{"compound": "MnF6", "space_group": "No. 148", "method": "PBEsol", "largest on-site spin moment [μ_B]": 1.085}
{"compound": "Tl2MnSnTe4", "space_group": "I-42m", "system": "-2% biaxial strain in the (001) plane", "method": "PBEsol", "largest on-site spin moment [μ_B]": 3.972, "strain energy [meV atom⁻¹]": 3.710, "mean in-plane stress σ∥ (positive = tensile) [GPa]": -0.909}